Computed values

At the transition-state theory on ωB97M-V//r2SCAN+rVV10 level, the reaction OH* + EtSH → SEt* + H2O (surface group's replacement) on amorphous SiO2 with 4.1 OH per nm² (1.45 nm² cell) (remark: not checked against measurements; one patch of a glass that a learned potential made) shows a log10 of the rate constant in s⁻¹ from the adsorbed state at 300 °C of -5.6 and a log10 of the rate constant in s⁻¹ from the adsorbed state at 400 °C of -3.0.

At the LAK on r2SCAN geometries level, an O atom (bonded to 2 In and 2 Ga at 1.89 to 2.30 Å) in underdense amorphous InGaZnO<sub>4</sub> of density 5.53 g/cm³ (defect-free, quenched sample 7) (remark: such values missed their lab check; a learned potential made the glass) shows a ¹⁷O QCC (C_Q) of 3.07 MHz.

According to optB88-vdW//rev-vdW-DF2, MoI on Mo(111) (remark: the same calculation in rev-vdW-DF2 missed its lab check) has a formation energy referenced to solid Mo and gas-phase HI and H<sub>2</sub> of -2.36 eV.

According to DFT (PBEsol), a 6-atom tantalum nucleus on clean TiN(111) (Ti-terminated) (unreacted with the surface) (remark: the same calculation in r2SCAN+rVV10 missed its lab check; a larger cell may hold a lower, longer shape; the slab's magnetism may be an artefact) has an energy of the heaped or upright form less the flat-lying form of -0.35 eV.

According to harmonic transition-state theory on optB88-vdW//rev-vdW-DF2, the reaction CH3CNCH3* → CH3NCCH2* + H* on Sc/Si-terminated ScSi(010) (axes c < a < b) (remark: the same calculation in rev-vdW-DF2 missed its lab check on barriers; the program warned about an electronic state) has a log10(k<sub>f</sub>/s⁻¹) at 200 °C of 5.4, a log10(k<sub>f</sub>/s⁻¹) at 300 °C of 6.5 and a log10(k<sub>f</sub>/s⁻¹) at 400 °C of 7.3.

At the ωB97M-V//ωB97X-D3(BJ) level, Cu(O<sub>2</sub>CH)<sub>2</sub>⁺ → Cu(O<sub>2</sub>CH)⁺ + O<sub>2</sub>CH (gas phase) (remark: not checked against measurements) shows a dissociation energy at 0 K of 2.42 eV.

According to DFT (LDA), Si-substituted Al<sub>0.75</sub>Sc<sub>0.25</sub>N in the zinc blende structure, 18.8% of cation sites, charge-balanced by empty cation sites (6.25% of cation sites) (stress-free, one quasi-random Al24Sc12Si9N48 cell) (remark: not checked against measurements) has an a-axis length of 4.400 angstrom.

According to CCSD(T)//ωB97X-D3(BJ), the ZnCl + H channel of gas-phase ZnHCl dissociation (remark: not checked against measurements) has a bond strength (BDE, 0 K) of 3.43 eV.

According to PBEsol (partly with r2SCAN force constants) + T-matrix and Boltzmann transport, Al on the B site (Al<sub>B</sub>) in zinc-blende boron nitride (neutral, 1e20 defects/cm³) (remark: the same calculation in r2SCAN missed its lab check) has a κ<sub>ph</sub> at T = 200 K of 885 W m-1 K-1, a κ<sub>ph</sub> at T = 400 K of 364 W m-1 K-1 and a κ<sub>ph</sub> at T = 600 K of 287 W m-1 K-1.

At the HISS level, an O vacancy with added H near the interface of HfO2/SiO2 on Si0.75Ge0.25(001) strained to Si (0.1 Å into the amorphous SiO2 from interface 1, the upper (001) face of Si0.75Ge0.25 against SiO2) (remark: one site in one model; shallow levels aren't counted) shows a preferred charge state in the p-type limit (Fermi level at the Si<sub>0.75</sub>Ge<sub>0.25</sub> VBM) of 1 e and a stable charge state for the Fermi level at the Si<sub>0.75</sub>Ge<sub>0.25</sub> conduction band minimum of -1 e.

At the transition-state theory on rev-vdW-DF2//r2SCAN+rVV10 level, the reaction [C6H5N]H* + MoO2Cl2 → [C6H5N]MoOCl2(OH)* at a full inhibitor layer of aniline (bound by aniline + OH* → C6H6N* + H2O; 3.9 per nm²) on a-Ta<sub>2</sub>O<sub>5</sub> with an OH site density of 4.7 sites/nm² (1.27 nm² cell, gas at 10 Pa) (remark: not checked against measurements; one patch of a glass that a learned potential made; the product can fall back, so it assumes a further step that takes 1 s; the slab has a lower form; with estimated vibrations) shows a log10 of the site-normalised net rate (s⁻¹) at 250 °C, parallel reactions not considered of -20.0, a log10 of the site-normalised net rate (s⁻¹) at 400 °C, parallel reactions not considered of -18.8 and a log10 of the site-normalised net rate (s⁻¹) at 550 °C, parallel reactions not considered of -18.1.

At the r2SCAN+rVV10 + spin-orbit coupling level, substrate-free 1L 2H-WS<sub>2</sub> with one S adatom (remark: such values missed their lab check) shows a (-1/0) thermodynamic transition level above the valence band edge of 2.16 eV, a (-1/0) thermodynamic transition level below the conduction band edge of -0.45 eV and a charge-state transition energy E(0/-1) on the absolute vacuum scale of -3.56 eV.

At the r2SCAN+rVV10 level, an anatase cell of 16 TiO<sub>2</sub> units in which neodymium replaces 2 of the titanium atoms and 1 oxygen atom is missing (lowest arrangement found, stress-free) (remark: this method missed its lab check; the rutile cell is partly reconstructed; the rutile cell can't hold a distortion that may lower it; these methods wrongly put other TiO2 phases below rutile) shows a ΔE<sub>tot</sub> w.r.t. the rutile-type phase of -6.0 meV per formula unit.

According to HSE06-D3//r2SCAN+rVV10, FNO adsorbed on hydroxylated α-Al2O3(0001), with 15.3 bridging OH per nm² (coverage 0.73 per nm², intact) (remark: not checked against measurements) has an E<sub>slab</sub>+ads − E<sub>slab</sub> − E<sub>ads</sub>,free of -0.43 eV.

According to optB88-vdW//r2SCAN+rVV10, the reaction C2H5O* + H2O → EtOH + OH* at a full inhibitor layer of ethanol (bound by EtOH → C2H5O* + ½ H2; 6.7 per nm²) on pristine W(110) (1.48 nm² cell) (remark: r2SCAN+rVV10 missed its lab check on layers' densities and losses; includes a rearrangement of the surface) has a reaction barrier from the adsorbed state of 0.01 eV.

At the harmonic transition-state theory on rev-vdW-DF2 level, the reaction Ir(EtCp)(chd)* → Ir(cyclo[C(CHCH3)CHCHCHCH])(chd)* + H* on Ir(111) precovered with 1.2 (EtCp) per nm² (1.61 nm² cell, chd: 1,3-cyclohexadiene) (remark: this method missed its lab check on clean surfaces' barriers; any barrier to entering the layer is left out; may be too fast, as any rise to the separated fragments isn't counted) shows a log₁₀ of the reaction probability per gas-surface collision at 300 °C, without blocking by the layer of -2.1.

At the ωB97M(2)//PBE0-D3(BJ) level, the gas-phase reaction RuF6 + NH3 → RuF5(NH2) + HF (remark: not checked against measurements; the functionals disagree widely) shows a reaction enthalpy at 298 K of -108.0 kJ/mol.

According to B3LYP-D4/C-PCM, the fourth transition state in the aqueous cleavage of the Si-N bond of Si(NHSiH3)(NH2)2-NHSiH3 (a cluster model of silicon nitride) by HF with H3O⁺ (3 further explicit waters, etchant at 1 mol/L, its parts already together, associative path; at this point: 2 H transfers) has a r(Si–N_leaving) of 1.842 angstrom and a magnitude of the imaginary vibrational frequency of 650 cm-1.

At the r2SCAN+rVV10 level, the reaction CH3* + H* → CH4(g) (recombinative desorption) at two neighbouring rebonded atoms at a step's foot (Si-CH3 and Si-H) on otherwise H-covered Si(001)-2×1 with rebonded SB steps (4.73 nm² cell) (remark: a state with two lone dangling bonds may have a lower, spin-polarized form) shows a difference in zero-point energy between the separated products and the reactant state (products minus reactant) of 0.00 eV.

At the DFT (PBEsol) level, a rutile TiO<sub>2</sub>/SnO<sub>2</sub> (100) superlattice (2 and 2 cation planes in turn, stress-free, space group Pc, the ideal rutile cell's axes, single domain at 0 K and fixed strain) (remark: the same calculation in r2SCAN+rVV10 missed its lab check; the cell is polar, so this may be a frozen ferroelectric's response; undoped rutile TiO2 comes out much too soft) shows an average static dielectric constant of 30.0, a cross-plane static dielectric constant κ of 21.8, a static relative permittivity along the a axis of 21.8, a zero-frequency dielectric constant for E ∥ b of 32.2 and a static dielectric constant along c of 36.1.

At the r2SCAN+rVV10 level, the band of the antisymmetric N-C stretch of CH3 bonded to N (mixed with the skeletal bend at Si bonded to two C and two N; rock of CH3 bonded to N; one mode per cell) at the reacting site after the step N-H* + SiMe3(NMe2) → N-SiMe2(NMe2)* + CH4 on β-Si<sub>3</sub>N<sub>4</sub>(0001) with NH<sub>2</sub> and NH coverages of 6.0 and 6.0 nm⁻² (1.5 nm² cell) (remark: such values missed their lab check in r2SCAN+rVV10; the product may have lower forms) shows a harmonic frequency ω of 1185 cm-1 and a harmonic frequency with H replaced by D of 1176 cm-1.

According to HSE06 on r2SCAN+rVV10 geometries, a free-standing (001) film of 5 cation layers cut from tetragonal (P42/nmc) ZrO2 (indexed on a 3.6 × 3.6 × 5.2 Å cell, bare) (remark: not checked against measurements; the k-mesh can miss a band edge) has a bulk-referenced electron affinity (average of the two surfaces) of 3.11 eV.

At the DFT (LDA) level, polar orthorhombic (Pca21) ZrO2 with Nb on 12.5% of the cation sites and N on 6.25% of the anion sites (stress-free, one quasi-random Zr28Nb4O60N4 cell, uniform polarization reversal with oxygen crossing the cation planes, through Pbcm) (remark: not checked against measurements) shows an energy barrier to polarisation reversal, ΔE<sub>b</sub> of 118.2 meV per formula unit, an energy difference between the reversed and initial states at fixed dopant positions of 4.6 meV per formula unit and a spontaneous polarization P<sub>s</sub> (half the switched charge along c) of 65.5 μC/cm2.

At the B3LYP-D4/C-PCM level, the sixth transition state in the aqueous cleavage of the Si-N bond of Si(NH2)2F-NHSiH3 (a cluster model of silicon nitride) by HF2⁻ (1 further explicit water, etchant at 1 mol/L, associative path; at this point: Si-N breaks) shows a r(Si–N_leaving) of 2.554 angstrom and a magnitude of the imaginary vibrational frequency of 92 cm-1.